Calculated properties

Task: estimate the B3LYP-D4/C-PCM result for the fourth transition state in the aqueous cleavage of the Ti-O bond of Ti(OH)F2-OTi(OH)3 (a cluster model of TiO2) by H2O2 (keeping its O-O bond) (3 further explicit waters, etchant at 1 mol/L, a path on which the metal first binds the new group; at this point: Ti-O breaks).
Answer: Ti-O distance (bond to the leaving group) 2.872 Å and magnitude of the imaginary frequency 67 cm-1

Task: estimate the HSE06 on r2SCAN geometries result for tetragonal barium titanium oxide (BaTiO₃) [P4mm, No. 99] (tetragonal perovskite, [101] uniaxial tensile stress, remaining stresses relaxed to zero) (remark: the same calculation in r2SCAN missed its lab check; in r2SCAN the structure is unstable, or nearly so, even before it's strained; the functionals may not fail in the same way; earlier instabilities weren't tested).
Answer: ideal tensile strength (estimated at r2SCAN's peak strain) 7.88 GPa

Task: estimate the LAK on r2SCAN geometries result for an In atom (bonded to 6 O; 3.59 Å from the defect) at an O vacancy with one H 3.2 Å away (charge -1; as H on metal; the missing O was bonded to 3 In and 1 Ga; the metals nearest to the vacant site are Zn at 1.4 Å, In at 1.8 Å, In at 2.3 Å, Ga at 3.0 Å and Ga at 3.5 Å) in low-density a-InGaZnO₄ model with ρ = 5.53 g·cm⁻³ (remark: such values missed their lab check, which had only other elements; a learned potential made the glass; metals trap two of the electrons, and in HSE06 such forms are almost never as stable as charge +1; includes a lasting rearrangement of the glass).
Answer: quadrupole coupling C_Q of ¹¹⁵In -123 MHz

Task: estimate the rev-vdW-DF2 result for 3-atom Sb cluster on H-covered Si(100)-(2×1), each dimer atom bearing one H (lowest-energy geometry found, no chemical reaction with the support) (remark: the same calculation in r2SCAN+rVV10 missed its lab check; rests on an intact structure that is metastable against reacting with the surface).
Answer: binding energy per atom against isolated adatoms (positive if bound) 1.55 eV, energy to detach one atom as an isolated adatom 2.04 eV and binding energy per atom against free atoms (positive if bound) 2.04 eV

Task: estimate the binary-encounter-Bethe (BEB) theory on G0W0 levels//ωB97X-D3(BJ) result for gaseous ZrCl3(NH2) (name: amidotrichlorozirconium) (remark: not checked against measurements).
Answer: total electron-impact ionization cross section at 12 eV 0.163 Å², total electron-impact ionization cross section at 15 eV 2.52 Å², total electron-impact ionization cross section at 20 eV 6.79 Å², total electron-impact ionization cross section at 30 eV 12.2 Å², total electron-impact ionization cross section at 50 eV 16.4 Å² and total electron-impact ionization cross section at 70 eV 17.2 Å²

Task: estimate the HSE06 result for N on O's site with added H near the interface of amorphous Al2O3 on amorphous InGaZn4O7 (2.2 Å into the amorphous InGaZn4O7 from interface 1) (remark: one site in one model; not checked against measurements).
Answer: binding energy (positive if bound) relative to a free H atom (charge 0 before and after) 4.21 eV and binding energy (positive if bound) relative to a free H atom (Fermi level at the CBM of amorphous InGaZn4O7) 3.49 eV

Q: What does HSE06 give for an O vacancy plus F close to the interface between orthorhombic-phase Hf₀.₅Zr₀.₅O₂(100) and amorphous Al₂O₃ (0.7 Å deep in a-Al₂O₃, measured from interface 1) (remark: one site in one model; shallow levels aren't counted)?
A: The stable charge across the gap of orthorhombic Hf0.5Zr0.5O2 is 1 e.

Q: What does r²SCAN give for a H–C defect pair (Hᵢ–C(As)) in aluminum arsenide (AlAs) (charge -2, C2v symmetry, local vibrational mode: the 11th highest of 14, mostly of atoms other than the defect's H and C, in a phonon gap) (remark: its lab check passed, but had no case like this)?
A: The harmonic wavenumber is 284 cm-1.

Q: What does r2SCAN on HSE06 geometries give for F on O's site next to N on O's site in alpha-Al2O3 [R-3c] (charge +1, spin 1/2, about C1 symmetry, nucleus: O with 4 Al at 1.85 to 2.03 Å, 2.72 Å from the atom with the most spin)?
A: The quadrupole coupling eQVzz/h of ¹⁷O is 2.23 MHz and the net spin on the atom (in its Voronoi cell) is 0.042 electrons.

Q: What does r²SCAN give for an O atom (bonded to 2 In and 1 Zn; to 2 In and 2 Zn without the defect; 3.46 Å from the defect) at interstitial H (charge +1; as a hydroxyl; nearest metals Zn at 2.4 Å, In at 2.6 Å, In at 2.8 Å, In at 2.8 Å and In at 3.4 Å) in amorphous In-Zn oxide (In:Zn = 2:1) (remark: such values missed their lab check; a learned potential made the glass; includes a lasting rearrangement of the glass)?
A: The quadrupole coupling C_Q of ¹⁷O is 4.86 MHz and the field-gradient asymmetry η is 0.23.

Task: estimate the HSE06 ΔSCF on r2SCAN+rVV10 geometries result for an N atom (in C10H29N5Ta; bonded to 2 C and Ta, and to Si of the surface; N-C 1.50 to 1.51 Å, N-Ta 2.25 Å, N-surface Si 1.84 Å) of reacted Ta(NMe2)5 (split into C8H23N4Ta (on N and Si), H (on N) and C2H6N (on Si)) on clean (0001) surface of β-Si₃N₄ (surface coverage 0.67 nm⁻²) (remark: not checked against measurements; the surface is metastable, as it has a lower form; other products may be lower).
Answer: core-level N 1s binding-energy shift (relative to N bonded to 2 C and Ta in gaseous Ta(NMe2)5, a mean over 5 such atoms) 2.29 eV

Task: estimate the PBEsol on HSE06 geometries result for Ge on In's site next to Zn on In's site in bixbyite In2O3 [Ia-3] (charge +1, spin 1/2, on the In site with 6 O at a mean 2.18 Å and the In site with 6 O at a mean 2.19 Å, about C1 symmetry, nucleus: In with 6 O at 2.11 to 2.43 Å, 2.43 Å from the atom with the most spin) (remark: a lower, rearranged state exists; the isotropic part lacks core polarization).
Answer: isotropic ¹¹⁵In hyperfine coupling a -107 MHz and axial ¹¹⁵In hyperfine coupling b (A∥ = a + 2b) 1.31 MHz